{"formula": "orthorhombic NbSn2(010)", "sg": "Fddd", "case": "4.9 Å thick layer", "xc": "r2SCAN meta-GGA", "work function Φ [eV]": 3.99}
{"formula": "monoclinic InGaAlN3(001)", "sg": "P2_1", "case": "9.8 Å thick layer", "xc": "SCAN", "CBM depth below vacuum [eV]": 4.24}
{"formula": "cubic Ir3Al", "sg": "Pm-3m", "xc": "GGA-PBEsol", "DOS within ~0.4 eV of E_F [states/eV per atom]": 0.915}
{"formula": "tetragonal MoWO6", "sg": "P4mm", "xc": "GGA-PBE", "average volume per atom [Å^3/atom]": 14.4}
{"formula": "orthorhombic YRe2SiC", "sg": "Cmcm", "xc": "GGA-PBEsol", "average volume per atom [Å^3/atom]": 15.3}
{"formula": "triclinic TiSnGeSiO8", "sg": "P1", "xc": "r²SCAN+D3(BJ)-ATM", "mean clamped-ion dielectric constant": 2.645, "directionally averaged long-wavelength refractive index": 1.626}
{"formula": "orthorhombic zinc tin nitride(100)", "sg": "Pca2_1", "case": "5.9 Å thick layer", "xc": "PBE+D3(BJ)", "ionization potential (IP) [eV]": 5.14}
{"formula": "tetragonal In5PAs4(100)", "sg": "I-4m2", "case": "4.3 Å thick layer", "xc": "GGA-PBE", "average nearest-neighbour interatomic distance [angstrom]": 2.596, "extent of the slab's atomic coordinates along the surface normal [angstrom]": 2.925, "minimum distance between any two atoms [angstrom]": 2.511}
{"formula": "orthorhombic InGa2PAs2", "sg": "Imm2", "case": "neutral Ga-on-P antisite, 30 atoms/cell", "xc": "GGA-PBEsol", "average outward relaxation of the first-neighbor shell around the defect [angstrom]": 0.043, "maximum host-atom displacement [angstrom]": 0.114}
{"formula": "EuGe2-type calcium disilicide(11-20)", "case": "7.8 Å thick layer", "xc": "DFT-LDA", "work function Φ [eV]": 4.08}
{"formula": "B2 MnV(110)", "case": "10.1 Å thick layer", "xc": "GGA-PBE", "remark": "doubtful", "DOS within ~0.2 eV of E_F [states/eV per atom]": 0.869}
{"formula": "SrGe2", "sg": "P-3m1", "case": "(11-20) surface, 4.1 Å film", "xc": "HSE06 hybrid DFT", "computed energy gap [eV]": 0.34}